monoclinic In₃Mg₂Pd₂Sr (space group Cm, monoclinic) was studied in SevenNet-0 (machine-learned potential), where its v_t (polycrystal) equals 1.548 km s⁻¹ and its Debye characteristic temperature from elastic data equals 181.7 K.
Within PBEsol, orthorhombic Al₅As₆Ga (space group Pmm2, orthorhombic) is found to have a v_t (polycrystal) of 3.182 km s⁻¹ and a Debye characteristic temperature from elastic data of 371.1 K.